Q: What does r2SCAN meta-GGA give for Sc<sub>3</sub>Hf<sub>2</sub>TiN<sub>6</sub> (scandium hafnium titanium nitride) (C2/m)?
A: The C<sub>44</sub> is 198 GPa, the C<sub>55</sub> is 180 GPa, the C<sub>66</sub> is 179 GPa, the C<sub>15</sub> is 4.2 GPa, the C<sub>25</sub> is -3.4 GPa and the C<sub>35</sub> is -2.5 GPa.